When hafnium diphosphide (HfP2) in Pnma, #62 is calculated with optB88-vdW//rev-vdW-DF2 (remark: not checked against measurements), the Δ_fH at T = 298 K, harmonic, referenced to Hf(s) + black P is -0.943 eV atom⁻¹.